Computed values

formula	symmetry	case	functional	average DOS within approximately ±0.4 eV of the Fermi level [states/eV per atom]
Ti2GeN	P63/mmc	Bi substituting for Ti, 6.25% Bi	HSE06	0.444
monoclinic La₃Pd₂Sn₄	C2/m, no. 12	-	vdW-DF2	0.608